Compound  Symmetry  Theory  Result
SrLa4Y3Se8  R-3m  r2SCAN+rVV10  average QTAIM charge of Sr 1.38 e; average QTAIM charge of La 1.49 e; average QTAIM charge of Y 1.76 e; average QTAIM charge of Se -1.58 e
AgCoF3  P-1  r2SCAN+U  G 10.2 GPa; E 29.4 GPa; Poisson ratio 0.44; density 5.35 g/cm3; inverse volume compressibility 77.7 GPa; elastic anisotropy index Aᵁ 1.0
Ca3LaMn2Ir2O12  P1  r2SCAN+U  N(EF) including spin-orbit coupling 0.32 per eV per atom
CdGaAsS  R3m  r2SCAN shifted to the HSE06 gap  calculated optical absorption onset relative to Eg 0.05 eV; lowest photon energy with direct absorption coefficient α_dir ≥ 10 μm⁻¹ 2.40 eV; α at 589 nm (direct transitions only) 5.3 per μm; photovoltaic efficiency limit of a 0.5 μm film from direct optical transitions 30.3 %
Cs3TlCu2Br8  P-3m1  HSE06  calculated band-gap energy 0.5 eV
Pt5TlP  P4/mmm  r2SCAN  ε″ (interband, 3 eV) 14; ε″ (interband, 5 eV) 7.4
nisbite (NiSb2)  -  r2SCAN  nickel 3d density of states at the Fermi energy per eV per nickel atom 0.42; antimony 5s density of states at the Fermi energy per eV per antimony atom 0.065; antimony 5p density of states at the Fermi energy per eV per antimony atom 0.32
Zr3Mn8Zn  P3m1  r2SCAN  average QTAIM charge of Zr 1.20 e; average QTAIM charge of Mn -0.42 e; average QTAIM charge of Zn -0.26 e
SnN2Se2  C2/m  r2SCAN+rVV10  zz component of the Sn electric-field-gradient tensor in its principal axis system -0.26 ×10²¹ V/m²; asymmetry parameter η of the Sn EFG tensor 0.11; zz component of the N electric-field-gradient tensor in its principal axis system -11.4 ×10²¹ V/m²; asymmetry parameter η of the N EFG tensor 0.01; modulus of the nitrogen nuclear quadrupole coupling e²Qq/h 5.65 MHz; highest nuclear quadrupole resonance frequency of nitrogen 4.25 MHz
Mg3BN3  P4/mmm  r2SCAN shifted to the HSE06 gap  n⊥c (λ = 589 nm) 2.08; refractive index at 589 nm for light polarized along c 2.40
Nb5Ru6Pd  Immm  r2SCAN  avg. Im ε_inter for λ from 800 to 2500 nm 42
C5H7N3O3  P21/c  HSE06  calculated lowest direct bandgap 4.60 eV; calculated band gap with SOC 4.60 eV